Q: What does HISS give for cubic ScNi4Cu (space group F-43m, #216) (at 2 GPa) (remark: without LO-TO splitting)?
A: The highest phonon wavenumber at q = 0 (without LO–TO splitting) is 406 1/cm.

Task: estimate the SOGGA result for tetragonal Ca2IrCuC (space group P4/mmm, #123) (remark: without LO-TO splitting).
Answer: highest phonon wavenumber at q = 0 (without LO–TO splitting) 873 1/cm